Simulation summary

When monoclinic SnSi₃GeO₉ (space group C2, No. 5) is calculated with DFT-PBEsol, the volume is 11.6 Å³ per atom.

When trigonal SnGeSiO₆ (space group P312, No. 149) is calculated with LAK, the volume is 9.7 Å³ per atom.

We ran DFT-PBEsol on Hg2Mg2Se3Te (space group P-4m2) (-1.6% biaxial strain in the (100) plane) (remark: without LO-TO splitting) and found that its maximum zone-center phonon frequency (no LO-TO splitting) is 287 cm^-1.

We ran DFT-HSE06 on Sr2CuZn (space group Amm2) and found that its calculated energy band gap is 0.00 eV.